Calculated properties

We ran HSE06 on tetragonal PdCs$_2$I$_2$Br$_4$ (space group #139) and found that its theoretical widest gap near the Fermi level is 1.530 eV and its theoretical gap between filled and empty levels is 1.530 eV.
When Pb$_\text{Ge}$ in orthorhombic ordered Sn$_{0.5}$Ge$_{0.125}$Si$_{0.375}$ (space group #38) (on 1 of 4 sublattice sites) is calculated with r2SCAN, the lattice constant a is 4.304 Å, the lattice constant b is 8.537 Å, the lattice constant c is 12.18 Å, the mean distance from the doped site to its 4 nearest neighbours is 2.799 Å and the change in volume per atom is 1.752 %.